Computed values

LiH2N (P42/ncm); optB88-vdW; calculated bandgap: 3.39 eV
hexagonal CrHI (P6$_3$/mmc); SevenNet-0 (machine-learned potential); elastic modulus C$_{44}$: 13.17 GPa; Poisson's ratio (Hill): 0.223; v$_L$ (polycrystal): 3.563 km/s; transverse acoustic velocity v$_T$ in polycrystalline form: 2.128 km/s; Debye temperature (elastic): 253.1 K
tetragonal Ti-W-Co-Al compound TiWCoAl$_5$ (P4/mmm); DFT-r2SCAN; enthalpy of formation: -0.19 eV atom⁻¹
B2 cobalt aluminide; PET-OMat-S (machine-learned potential); Hill shear modulus: 101.8 GPa; VRH-averaged elastic modulus E: 256.1 GPa; elastic modulus C$_{11}$: 260.2 GPa; elastic modulus C$_{12}$: 133.9 GPa; elastic modulus C$_{44}$: 140.2 GPa; vs measured: Young's modulus = 294 GPa (B2)
trigonal HgZn$_2$S$_3$ (mercury zinc sulfide) (P3m1); DFT (LDA) (remark: doubtful: it includes the strain energy of another functional's geometry); enthalpy of formation: -0.60 eV atom⁻¹
trigonal ordered ZnS$_{0.5}$Se$_{0.5}$ (P3m1); PBE+D3 (remark: doubtful); calculated bandgap: 1.53 eV
rhombohedral Zr$_3$Si$_3$N$_8$ (R3), lattice fixed to that of Zr$_3$Ge$_3$N$_8$; BLYP; calculated min. direct gap: 2.120 eV
AlGa3O6 (Cm), +2% uniaxial strain along [001]; DFT-PBE; atomic volume: 10.7 Å3/atom
Ba2ZrTiO6 (P4/mmm), +1% uniaxial strain along [001], other dimensions held; rigid-ion Morse (force field); energy relative to the unstrained structure: 1.274 meV per atom; axial stress under uniaxial loading (tensile positive): 2.892 GPa
orthorhombic ScCdInO$_4$ (scandium cadmium indium oxide) (Imma); MACE-MPA-0 (machine-learned potential); enthalpy of formation: -2.27 eV atom⁻¹
ordered As$_2$S$_{1.5}$Se$_{1.5}$, two-dimensional crystal, lattice fixed to that of Sb$_4$S$_3$Se$_3$; TPSS; calculated bandgap: 0.53 eV
rhombohedral LaAs$_2$FeO$_6$ (R3), lattice fixed to that of LaSb$_2$FeO$_6$; DFT-PBE; magnetization M: 0.50 μB/atom
LiAg3Ir2O6 (C2/m), -1% uniaxial strain along [010]; DFT-PBE; maximum first-shell bond length around silver: 2.131 Å; average Poisson strain: 0.287 %
trigonal Ge$_2$V$_2$Te$_5$ (P$\bar{3}$m1); DFT (LDA); magnetization M: 0.45 μB/atom
trigonal lanthanum yttrium oxide (P3m1), ε$_{biax}$ = +3% in the (0001) plane, all other strains zero; DFT-PBE; calculated bandgap: 3.87 eV
Cu2InAlO4 (P-3m1); revPBE; electron effective mass m*: 0.53 mₑ
orthorhombic In$_3$N$_2$As (Imm2), ε$_{biax}$ = +2% in the (001) plane, all other strains zero; DFT-PBE; electronic DOS in a window of about ±0.2 eV centered on the Fermi energy: 0.086 states/eV per atom
MnNi2 (I4/mmm); DFT-PBEsol (remark: not the ground state); electronic DOS in a window of about ±0.2 eV centered on the Fermi energy: 1.511 states/eV per atom; spin polarization near the Fermi level: 12.40 %
trigonal HfSSe (P3m1), +1% (0001) biaxial strain; vdW-DF; softest optical mode frequency at q = 0 (negative if unstable): 91.22 cm^-1
monoclinic ordered Sn$_{0.5}$Si$_{0.5}$O$_2$ (P2$_1$); PW91 (remark: doubtful); reciprocal of the direction-averaged inverse hole effective mass: 5.366 mₑ
rock-salt SrTe (Fm-3m), -2.4% uniaxial strain along [001]; rSCAN; atomic volume: 37.0 Å3/atom
orthorhombic nickel monosilicide (Pmmn), -1.5% uniaxial deformation along [001]; DFT-PBEsol; electronic DOS in a window of about ±0.2 eV centered on the Fermi energy: 0.272 states/eV per atom; mean carrier speed at the Fermi energy: 5.871 10⁵ m/s; energy relative to the unstrained structure: 3.089 meV per atom; axial stress under uniaxial loading (tensile positive): -5.971 GPa
MgZnSn2O6 (R3); r2SCAN+D3(BJ); reciprocal of the direction-averaged inverse hole effective mass: 2.079 mₑ
Al2Cu3 (R-3m); DFT-PBEsol; electronic DOS in a window of about ±0.2 eV centered on the Fermi energy: 0.293 states/eV per atom